First-principles data

Task: estimate the r²SCAN + SOC + a Boltzmann size-effect model result for purple plague (AuAl2) [Fm-3m] (averaged over orientations, single crystal with fully diffuse surfaces) (remark: not checked against measurements; its bulk resistivity comes from a calculation that missed its lab check).
Answer: ρ_film (5 nm, 295 K) 17.5 μΩ-cm, ρ_film (10 nm, 295 K) 12.4 μΩ-cm, ρ_film (20 nm, 295 K) 9.60 μΩ-cm and ρ_film (50 nm, 295 K) 7.87 μΩ-cm

Task: estimate the r²SCAN + a Boltzmann size-effect model result for ScCu₂Si₂ [I4/mmm, no. 139] (no grain boundaries, completely diffuse surface scattering, orientation average) (remark: not checked against measurements; its bulk resistivity comes from a calculation that missed its lab check).
Answer: ρ_film (5 nm, 295 K) 25.9 μΩ-cm, ρ_film (10 nm, 295 K) 18.3 μΩ-cm, ρ_film (20 nm, 295 K) 14.0 μΩ-cm and ρ_film (50 nm, 295 K) 11.3 μΩ-cm

Q: What does r²SCAN + a Boltzmann size-effect model give for Al₃Ir [P6₃/mmc, no. 194] ((11-20) surface orientation, in-plane transport direction orthogonal to [1-100], no grain boundaries, purely diffuse surface scattering) (remark: not checked against measurements; its bulk resistivity comes from a calculation that missed its lab check; the lattice has imaginary phonons at 295 K in one or more functionals)?
A: The ρ_film (5 nm, 295 K) is 68.6 μΩ-cm, the ρ_film (10 nm, 295 K) is 53.1 μΩ-cm and the ρ_film (20 nm, 295 K) is 43.2 μΩ-cm.

Task: estimate the PBEsol + a Boltzmann size-effect model result for SrPt₃Al₂ [P6/mmm, no. 191] ((11-20) single crystal, transport along [0001], fully diffuse surface scattering (p = 0)) (remark: not checked against measurements; its bulk resistivity comes from a calculation that missed its lab check; the lattice has imaginary phonons at 295 K in one or more functionals).
Answer: ρ_film (5 nm, 295 K) 8.16 μΩ-cm, ρ_film (10 nm, 295 K) 6.61 μΩ-cm and ρ_film (20 nm, 295 K) 5.83 μΩ-cm

Q: What does PBEsol + a Boltzmann size-effect model give for delta′-Al₃Li (no grain boundaries, completely diffuse surface scattering, orientation average) (remark: not checked against measurements; its bulk resistivity comes from a calculation that missed its lab check)?
A: The ρ_film (5 nm, 295 K) is 11.8 μΩ-cm, the ρ_film (10 nm, 295 K) is 8.46 μΩ-cm, the ρ_film (20 nm, 295 K) is 6.58 μΩ-cm and the ρ_film (50 nm, 295 K) is 5.38 μΩ-cm.

Q: What does r²SCAN + a Boltzmann size-effect model give for Ta₂N [P-3m1, no. 164] (no grain boundaries, completely diffuse surface scattering, orientation average) (remark: not checked against measurements; its bulk resistivity comes from a calculation that missed its lab check)?
A: The ρ_film (5 nm, 295 K) is 29.1 μΩ-cm, the ρ_film (10 nm, 295 K) is 23.9 μΩ-cm, the ρ_film (20 nm, 295 K) is 21.4 μΩ-cm and the ρ_film (50 nm, 295 K) is 19.9 μΩ-cm.

Q: What does r²SCAN + a Boltzmann size-effect model give for Li₂AgIn [F-43m, no. 216] ((111) surface orientation, in-plane transport direction orthogonal to [10-1], no grain boundaries, purely diffuse surface scattering) (remark: not checked against measurements; its bulk resistivity comes from a calculation that missed its lab check)?
A: The ρ_film (5 nm, 295 K) is 17.7 μΩ-cm, the ρ_film (10 nm, 295 K) is 12.8 μΩ-cm and the ρ_film (20 nm, 295 K) is 10.2 μΩ-cm.

Task: estimate the r²SCAN + a Boltzmann size-effect model result for hexagonal ReB2 [P63/mmc] ((10-10) top surface, current along [-12-10], single crystal with fully diffuse surfaces) (remark: not checked against measurements; its bulk resistivity comes from a calculation that missed its lab check).
Answer: ρ_film (5 nm, 295 K) 29.2 μΩ-cm, ρ_film (10 nm, 295 K) 21.1 μΩ-cm and ρ_film (20 nm, 295 K) 16.7 μΩ-cm